Calculated properties

ordered Sn₁.₅Si₀.₅GeN₄ (No. 8)
functional: HLE16
hole eff. mass (directional harmonic avg.): 0.924 m_0

Cs₂HfBrCl₄I (No. 107)
functional: DFT-LDA
hole eff. mass (directional harmonic avg.): 1.009 m_0

ordered GeS₀.₅Se₀.₅ (No. 26)
functional: DFT-LDA
hole eff. mass (directional harmonic avg.): 0.328 m_0

H₂P₂ZrO₆ (No. 147), free-standing 2D crystal, 1-layer-thick film
functional: TASK
hole eff. mass (directional harmonic avg.): 5.490 m_0

PdN2O6 (P21/c)
functional: HISS
remark: doubtful
hole eff. mass (directional harmonic avg.): 3.750 m_0

Ti₂FePtSb₂ (No. 122)
functional: BEEF-vdW
remark: doubtful
hole eff. mass (directional harmonic avg.): 0.700 m_0

HfPt₂S₃Se₃ (No. 8)
functional: SCAN+rVV10
hole eff. mass (directional harmonic avg.): 0.347 m_0

K₂PtTe₂ (No. 71)
functional: DFT (PBEsol)
hole eff. mass (directional harmonic avg.): 1.361 m_0

ordered Sn₀.₂₅Ge₀.₇₅Se₀.₇₅Te₀.₂₅ (No. 160)
functional: DFT (r2SCAN)
hole eff. mass (directional harmonic avg.): 0.369 m_0

Tl₂SeBr₆ (No. 87)
functional: GAM
remark: doubtful
hole eff. mass (directional harmonic avg.): 1.706 m_0

NaCd₂InS₄ (No. 121)
functional: DFT (PBEsol)
hole eff. mass (directional harmonic avg.): 0.441 m_0
isotropic shear modulus μ (Hill approximation): 13.14 GPa
E_VRH: 36.15 GPa
elastic stiffness c11: 61.78 GPa
elastic stiffness c12: 43.27 GPa

CoRhTe₂Br₂ (No. 6)
functional: DFT (PBEsol)
remark: doubtful
hole eff. mass (directional harmonic avg.): 2.407 m_0